DFT results

DFT-PBEsol gives ordered Sn0.5Si0.5Se2 in No. 5 a me* of 0.36 m₀. DFT-PBE gives ScInZn4O7 in No. 194 a me* of 0.21 m₀.